DFT results

| Compound | Space group | Functional | Result |
|---|---|---|---|
| KSbS₂ | #15 | r2SCAN+rVV10 shifted to the HSE06 gap | index of refraction along b at a wavelength of 589 nm 2.32; refractive index at 589 nm in a direction 20° from the a axis 2.57; refractive index at 589 nm at 12° to the c axis 3.07 |
| C₂₄H₃₂CuN₄O₆ | #2 | r2SCAN+rVV10 shifted to the HSE06 gap | refractive index at 589 nm at 18° to the c axis 1.54; index of refraction at 35° to the b-axis for a wavelength of 589 nm 1.72; refractive index at 589 nm in a direction 27° from the a axis 1.82 |
| AcPuN₂I | #11 | r2SCAN+rVV10 shifted to the HSE06 gap | refractive index at 589 nm at 13° to the c axis 2.47; refractive index at 589 nm in a direction 26° from the a axis 2.54; index of refraction at 23° to the b-axis for a wavelength of 589 nm 2.95 |
| K₃Ac₂BiSe₆ | #12 | r2SCAN+rVV10 shifted to the HSE06 gap | refractive index at 589 nm normal to the ab plane 2.46; index of refraction along b at a wavelength of 589 nm 2.65; index of refraction for a-polarized light (589 nm) 2.65 |
| SrNiPuO₆ | #15 | r2SCAN+U shifted to the HSE06 gap | refractive index at 589 nm at 11° to the c axis 2.21; refractive index at 589 nm in a direction 13° from the a axis 2.54; index of refraction along b at a wavelength of 589 nm 2.59 |
| CdZn3O4 | Pmn21 | r2SCAN shifted to the HSE06 gap | index of refraction for a-polarized light (589 nm) 2.37; index of refraction along b at a wavelength of 589 nm 2.37; refractive index nc at 589 nm 2.41 |
| ScVO₃ | #148 | r2SCAN+U shifted to the HSE06 gap | ordinary refractive index at 589 nm 2.28; refractive index nc at 589 nm 2.13 |
| AgNb₂PS₁₀ | #15 | r2SCAN+rVV10 shifted to the HSE06 gap | principal refractive index at 589 nm (axis close to the bc-plane normal) 2.67; index of refraction along b at a wavelength of 589 nm 2.80; refractive index at 589 nm at 5° to the c axis 3.03 |